DFT results

| Compound | Symmetry | Case | Functional | Remark | Defect formation enthalpy ΔHf [eV] |
|---|---|---|---|---|---|
| In5P2AsSb2 | #8 | neutral Sb-on-In antisite defect (SbIn) (next to 3 P and 1 Sb), relative to the pure elements, supercell of 30 atoms | r2SCAN | - | 1.89 |
| AlIn3O6 | #146 | neutral In monovacancy (VIn) (site 2 of 3), relative to the pure elements, supercell of 40 atoms | optB88-vdW | doubtful: it includes the strain energy of another functional's geometry | 8.01 |
| Pb3SSeTe | #156 | neutral Pb monovacancy (VPb) (next to 3 S and 3 Se), relative to the pure elements, supercell of 24 atoms | PET-MAD-S 1.6 (machine-learned potential) | - | 1.73 |
| Ge7Si | #146 | neutral Si monovacancy (VSi), germanium-rich, 32 atoms/cell | PBE | doubtful: it includes the strain energy of another functional's geometry | 1.62 |
| Al3Ni | #65 | neutral Al monovacancy (VAl) (next to 8 Al and 4 Ni), nickel-rich, 32 atoms/cell | r2SCAN | doubtful | 0.84 |
| NbZrF6 | #225 | neutral Zr monovacancy (VZr), relative to the pure elements, supercell of 32 atoms | PBE | - | 0.22 |
| LuThAl6 | P-6m2 | neutral Lu-on-Al antisite (12-fold site), 24-atom cell, from the pure elements | PET-OMat-S (machine-learned potential) | - | 0.90 |
| AlInN2 | #156 | neutral Al-on-In antisite defect (AlIn) (site 2 of 4), relative to the pure elements, supercell of 48 atoms | MACE-MPA-0 (machine-learned potential) | - | -3.43 |
| PbAu2Na2Ge | #8 | neutral Na monovacancy (VNa) (site 2 of 2), relative to the pure elements, supercell of 24 atoms | r2SCAN | doubtful: it includes the strain energy of another functional's geometry | 1.55 |
| Zn3Cd2S4Se | #8 | neutral Zn-on-Cd antisite defect (ZnCd) (site 2 of 2), relative to the pure elements, supercell of 30 atoms | PET-OMat-S (machine-learned potential) | - | -0.41 |
| GaLiSe2 | #160 | neutral Se monovacancy (VSe) (next to 1 Ga and 3 Li), relative to the pure elements, supercell of 28 atoms | AM05 | doubtful: it includes the strain energy of another functional's geometry | 1.14 |
| TaScB4 | #47 | neutral Ta monovacancy (VTa), relative to the pure elements, supercell of 24 atoms | PET-MAD-S 1.6 (machine-learned potential) | - | 3.39 |
| In2PSb | #160 | neutral P monovacancy (VP), relative to the pure elements, supercell of 28 atoms | SevenNet-0 (machine-learned potential) | - | 1.16 |
| tetragonal ZrO2 | - | neutral Zr self-interstitial (Zr_i), oxygen-rich, 24 atoms/cell | rSCAN | doubtful: it includes the strain energy of another functional's geometry | 14.63 |
| Nb2TaC3 | #139 | neutral C-on-Nb antisite defect (CNb), relative to the pure elements, supercell of 30 atoms | SCAN | doubtful: it includes the strain energy of another functional's geometry | 7.60 |
| HfZrCrN3 | P3m1 | neutral H interstitial, 24-atom cell, from the pure elements | PBE | - | 1.53 |
| B-Ta2O5 | C2/c | neutral Ta vacancy, 28-atom cell, Ta-rich | TPSS | doubtful: it includes the strain energy of another functional's geometry | 13.46 |
| SnGeO4 | #164 | neutral Ge monovacancy (VGe), relative to the pure elements, supercell of 24 atoms | SevenNet-0 (machine-learned potential) | doubtful: it includes the strain energy of another functional's geometry | 8.93 |
| PtCs2Cl6 | #225 | neutral Cs monovacancy (VCs), relative to the pure elements, supercell of 36 atoms | r2SCAN+D3(BJ) | doubtful: it includes the strain energy of another functional's geometry | 6.38 |
| HfZrGe2O8 | I-4 | neutral Li interstitial, 24-atom cell, from the pure elements | r2SCAN+rVV10 | doubtful: it includes the strain energy of another functional's geometry | 1.29 |
| Ga2TeSe | P3m1 | neutral Se vacancy (site 3 of 4), 48-atom cell, from the pure elements | PBE+D3 | doubtful: it includes the strain energy of another functional's geometry | 3.05 |
| MoW3Te8 | #25 | neutral W monovacancy (VW) (site 1 of 3), relative to the pure elements, supercell of 24 atoms | PET-OMAD-S (machine-learned potential) | doubtful: it includes the strain energy of another functional's geometry | 2.20 |
| beta-Si3N4 | P63/m | neutral Si vacancy, 28-atom cell, N-rich | PET-OMat-S (machine-learned potential) | - | 8.53 |
| Al2ScLaO6 | #44 | neutral Sc monovacancy (VSc), relative to the pure elements, supercell of 40 atoms | r2SCAN | - | 12.49 |
| MoSeTe | #164 | neutral Te self-interstitial (Te_i), relative to the pure elements, supercell of 24 atoms | rev-vdW-DF2 | - | 3.51 |
| Bi2Sb4Se2Te7 | #1 | neutral Sb monovacancy (VSb) (site 3 of 4), relative to the pure elements, supercell of 30 atoms | PET-OMat-S+D3(BJ) (machine-learned potential) | - | 1.59 |
| WMo2ReS8 | Pmm2 | neutral S-on-Mo antisite (site 1 of 2), 24-atom cell, from the pure elements | rev-vdW-DF2 | - | 4.48 |
| VBiMg2O6 | #62 | neutral Bi-on-vanadium antisite defect (Bi_V), relative to the pure elements, supercell of 40 atoms | rSCAN | doubtful: it includes the strain energy of another functional's geometry | 7.89 |
| HfTi2CN2 | #164 | neutral N self-interstitial (N_i), relative to the pure elements, supercell of 24 atoms | PBE | doubtful: it includes the strain energy of another functional's geometry | 3.21 |
| C | #12 | neutral H interstitial (H_i), relative to the pure elements, supercell of 36 atoms | LDA | doubtful: it includes the strain energy of another functional's geometry | 2.61 |
| Hf3ZrO8 | Amm2 | neutral Hf interstitial, 24-atom cell, from the pure elements | RPBE | doubtful: it includes the strain energy of another functional's geometry | 5.45 |
| MoWSe3Te | #156 | neutral W monovacancy (VW) (next to 6 Se), relative to the pure elements, supercell of 36 atoms | PBE+D3(BJ) | - | 4.81 |